HISS gives interstitial H in amorphous In-Mg oxide (In:Mg = 5:1) (145-atom sample no. 5) (remark: a learned potential made the glass; not checked against measurements) a charge transition level ε(+1/-1) below the CBM using the lowest-energy site of each charge state (-1 state restricted to the hydride) of -0.95 eV and a depth of the thermodynamic transition level ε(+1/-1) below the CBM, using the most stable site for each charge of -0.79 eV.